Simulation summary

Task: estimate the r²SCAN result for Ca on Al's site next to Zn on Al's site in α-Al2O3 [R-3c] (in its lowest form at each charge) (remark: not checked against measurements).
Answer: acceptor ionization energy (0/-1) 0.09 eV, linear pressure coefficient of ε(0/-1) − E_VBM -11 meV/GPa and rate of change with pressure of EC − ET for the (0/-1) level 61 meV/GPa